Computed values

1. Ba3Ge4As6 (space group C2/m): r2SCANh volume 30.1 Å3/atom
2. Hg3As4O8 (space group P2_1/c, #14): r2SCAN+rVV10 bulk modulus K 26 GPa
3. Be18CuBSe20 (space group P2, #3): HSE06 volume 17.1 Å3/atom
4. rutile TiO2 (space group P42/mnm): DD-r2SCANH computed band gap E_g 3.46 eV [experimental value: band gap 3.02 eV (rutile)]
5. Pa3Er3Ba4Ra2O18 (space group C2/m, #12): r2SCAN+rVV10 E_form -3.71 eV per atom
6. InHfScN (space group P-6m2, #187): r2SCAN, at 300 K with vibrations r2SCAN volume at 300 K including vibrational effects 17.07 Å3/atom
7. Cu3CaO4 (space group Pm-3n, #223), temperature: 300: Boltzmann equation in PET-MAD, on a structure that the potential relaxed and DFT didn't mean LTC at 300 K (phonon Boltzmann equation, machine-learned force field) 11.55 W/m·K, maximum directional lattice thermal conductivity κ_lat at T = 300 K (BTE with MLIP force constants) 11.55 W/m·K, Boltzmann-transport lattice thermal conductivity κ_l along the poorest-conducting direction at 300 K from a machine-learned force field 11.55 W/m·K, κ_L,max/κ_L,min at 300 K (MLIP, BTE) 1.00, average lattice thermal conductivity without isotope scattering at 300 K from the Boltzmann transport equation with a machine-learned interatomic potential 11.77 W/m·K, mean frequency-normalised phonon linewidth at 300 K from MLIP-based Boltzmann transport 1.30 %
8. Sn2ZnHgP4 (space group I-42m, #121), temperature: 600, bands: hse06, carriers: holes, doping: 19: perturbation theory (r2SCAN) electronic dielectric constant supplied to AMSET 12.6